DFT results

Q: What does r²SCAN give for fcc Cu Σ7 (321)[-111] symmetrical tilt boundary containing Zr (lowest-energy site, one solute atom per 0.96 nm²)?
A: The shortest Zr-Cu distance from the solute is 2.62 Å, the atoms-in-molecules (AIM) charge of the Zr solute atom is 1.62 e and the site volume of the Zr solute from Voronoi tessellation is 14.8 Å3.